DFT results

[r²SCAN] amorphous InGaZnO4 quenched at 3 K/ps, In atom (neighbours O at 2.04, 2.06, 2.13, 2.17 and 2.27 Å; nearest metal Zn at 3.05 Å; 3.22 Å from the defect) at an O vacancy (charge +1; the missing O was bonded to 1 In and 2 Ga; nearest metals Ga at 1.8 Å, Ga at 2.0 Å, In at 2.5 Å, In at 3.2 Å and Ga at 3.7 Å) (remark: a learned potential made the glass; this form is never the stable one in HSE06): s-channel spin population in the atom's projector augmented-wave sphere = -0.001 electrons, l = 1 projected spin population in the atom's PAW augmentation sphere = -0.002 electrons, l = 2 spin population in the atom's PAW augmentation sphere = 0.000 electrons
[r2SCAN+rVV10] coherent epitaxial Pd film on Nb(110): lower principal misfit strain (positive if stretched) (against its own fcc (111)) = -2.2 %, higher principal misfit strain (positive if stretched) (against its own fcc (111)) = 19.7 %, equi-biaxial in-plane strain referenced to volume-matched bcc (110) (positive = tensile) = 6.7 %
[PBEsol + Landauer transport] titanium impurity at the Σ5 (210)[001] symmetric tilt boundary in fcc iridium, substituting for Ir, 6.05 solute atoms per nm² (remark: the same calculation in r2SCAN missed its lab check on pure metals' clean boundaries; may not be converged): excess specific resistance relative to the clean boundary = 0.658 fΩ m², specific resistance = 1.11 fΩ m², mean electron reflectance = 69.6 %, Landauer conductance divided by cross-sectional area = 0.6289 ×10¹⁵ S/m²
[r2SCAN on r2SCAN+rVV10 geometries] a free-standing (001) film of 8 cation layers cut from monoclinic (P21/c) ZrO2, with 2 H2O taken up on each face per 27 Å² cell (remark: the same calculation in r2SCAN+rVV10 missed its lab check): E_surf (mean of both faces, relative to the crystal and free H2O at 0 K) = -0.09 J m⁻², integral adsorption energy per H2O, starting from the uncovered film (negative for exothermic uptake) = -1.405 eV
[HSE] amorphous In-Ga-Zn-O (In:Ga:Zn = 1:3:6), O vacancy (charge +1; the missing O was bonded to 4 Zn; nearest metals Zn at 1.9 Å, Zn at 2.0 Å, Zn at 2.3 Å, Zn at 2.5 Å and Zn at 2.6 Å) (remark: not checked against measurements; a learned potential made the glass; it may ionize in a larger cell): energy with respect to the mean of the two adjacent charge states (positive means this state is never stable) = 0.25 eV
[HISS] F_O in amorphous In-Ga-Zn-O (In:Ga:Zn = 2:1:2), at an O site originally bonded to Zn at 1.98 Å, In at 2.08 Å, In at 2.09 Å, Fermi level at the conduction band minimum, against ½F2 and ½O2 (remark: a learned potential made the glass; not checked against measurements; one site in one model): E_f (q = +1) = -1.16 eV, E_f (q = -1) = 0.23 eV
[r²SCAN] amorphous Ga2O3, O atom (bonded to 3 Ga at 1.84 to 2.00 Å), defect-free, quenched sample 4 (remark: such values missed their lab check; a learned potential made the glass): ¹⁷O C_Q = 5.44 MHz, η_Q = 0.64
[rev-vdW-DF2//r2SCAN+rVV10] bare W(110), MoCl5 adsorbed on a full inhibitor layer of (dimethylamino)trimethylsilane (bound by SiMe3(NMe2) → SiC5H14N* + ½ H2; 2.0 per nm²), less one molecule per cell,, 1.48 nm² cell (remark: not checked against measurements): molecular E_ads, negative for exothermic adsorption = -6.79 eV
[r²SCAN] (11-24)[1-100] symmetric tilt grain boundary in AlB2-type TiB2 (remark: a lower structure may exist): distance from the centre of the largest interstitial void to the nearest atomic nucleus = 1.98 Å
[r²SCAN] amorphous In-Ga-Zn-O (In:Ga:Zn = 4:2:3), O atom (bonded to 1 In and 2 Zn; 3.48 Å from the defect) at an O vacancy holding two H (charge 0; as two H on metals; the missing O was bonded to 2 In and 2 Ga; nearest metals Ga at 1.7 Å, Ga at 2.2 Å, In at 2.4 Å, In at 2.4 Å and Zn at 3.6 Å) (remark: such values missed their lab check; a learned potential made the glass): ¹⁷O C_Q = 4.88 MHz, η_Q = 0.20
[ωB97M-V/C-PCM//B3LYP-D4 with no outer waters] reaction of [Mn(H2O)6]²⁺ with C6H4N3⁻ in water to give [Mn(C6H4N3)(H2O)5]⁺ and H2O, ligand, in any protonation state: benzotriazole (remark: the same calculation in ωB97M-V/SMD missed its lab check; a structure keeps a stray imaginary mode): base-10 logarithm of the binding constant K at 25 °C = 8.0
[r2SCAN+rVV10] In2O3(111) (bixbyite, hydroxylated, 3.4 bridging OH/nm²), band of the bend of OH bonded to two In (one mode per cell) at the reacting site before the step O-H* + SiMe3(NMe2) → O-SiMe3* + HNMe2, 1.8 nm² cell (remark: not checked against measurements): integrated IR absorption intensity per cell, polarised along the surface normal = 0.1 km/mol
[ωB97M-V//ωB97X-D3(BJ)] gas-phase dissociation HfMe4⁻ → HfMe3 + CH3⁻ (remark: not checked against measurements; the ion is at best metastable): energy change on dissociation at 0 K = 3.22 eV
[HSE06-D3(BJ)//r2SCAN+rVV10] hydroxylated monoclinic HfO2(001) surface with a bridging OH density of 7.6 nm⁻², reaction O-Hf(NMe2)3* + H2O → O-Hf(NMe2)2(OH)* + HNMe2 (co-reactant's ligand exchange; following O-H* + Hf(NMe2)4 → O-Hf(NMe2)3* + HNMe2; the grafted Hf is bonded to two O and one OH of the surface), 1.06 nm² cell (remark: not checked against measurements): adsorption energy before reaction (negative if bound) = -0.91 eV, E(separated products) − E(separated reactants) = -0.26 eV, reaction energy at the most stable site found, from separated reactants to separated products = -0.92 eV, E_rxn with the gaseous product still adsorbed, relative to the separated reactants = -1.05 eV, energy required to desorb the gaseous product = 0.79 eV
[B2GP-PLYP-D3(BJ)//ωB97X-D3(BJ)] gaseous Hdmae, name: 2-dimethylaminoethanol: ionization energy without geometry relaxation = 8.81 eV, adiabatic IP = 7.57 eV
[DD-PBE0] interstitial H in amorphous Ga-Zn oxide (Ga:Zn = 5:1), 174-atom sample no. 7, Fermi level at the conduction band minimum, against ½H2 (remark: a learned potential made the glass; not checked against measurements; includes a lasting rearrangement of the glass): lowest formation energy over all sites for a hydroxyl next to two trapped electrons at charge -1 = -0.40 eV